Calculated properties

With HSE06, we obtain for the Nb$_\text{Hf}$ defect in ordered Hf$_{0.75}$Zr$_{0.25}$O$_2$ [I$\bar{4}$2m] (Wyckoff position 2a (0, 0, 0)) a zero phonon line (hole capture at charge 0) of 3.89 eV, a relaxation energy (hole capture at charge 0) of 1.12 eV, a mean phonon energy (hole capture at charge 0) of 70 meV, a lower bound on the Huang Rhys factor (hole capture at charge 0) of 16.0, a classical barrier to nonradiative capture (hole capture at charge 0) of 1.73 eV and an emission peak if radiative (hole capture at charge 0) of 2.78 eV. With r²SCAN+rVV10 with HSE06 band edges, we obtain for the V$_\text{Ba}$ defect in Ba$_4$TiSb$_4$ [P4$_2$/nmc] a zero phonon line (electron capture at charge +2) of 0.70 eV, a relaxation energy (electron capture at charge +2) of 0.34 eV, a mean phonon energy (electron capture at charge +2) of 11 meV, a lower bound on the Huang Rhys factor (electron capture at charge +2) of 32.0, a classical barrier to nonradiative capture (electron capture at charge +2) of 0.09 eV and an emission peak if radiative (electron capture at charge +2) of 0.35 eV. With r²SCAN with HSE06 band edges, we obtain for Zn on Cu's site in Cu2MgTiS4 [I-42m] (remark: further charges may be stable) a zero phonon line (hole capture at charge 0) of 1.63 eV, a relaxation energy (hole capture at charge 0) of 0.07 eV, an emission peak if radiative (hole capture at charge 0) of 1.55 eV and an emission width at 300 K (hole capture at charge 0) of 0.14 eV. With r²SCAN with HSE06 band edges, we obtain for the Cl$_\text{F}$ defect in Ba(PF$_6$)F [P$\bar{1}$] (lattice site 2i, frac. coords [0.28, 0.59, 0.59]) (remark: further charges may be stable) a zero phonon line (electron capture at charge +1) of 6.83 eV, a relaxation energy (electron capture at charge +1) of 2.28 eV, a mean phonon energy (electron capture at charge +1) of 45 meV, a lower bound on the Huang Rhys factor (electron capture at charge +1) of 50.7, a classical barrier to nonradiative capture (electron capture at charge +1) of 2.27 eV and an emission peak if radiative (electron capture at charge +1) of 4.55 eV.